Simulation summary

Within DFT (LDA), monoclinic LiSb₃O₈ [C2/m] is found to have a computed direct band gap of 1.32 eV.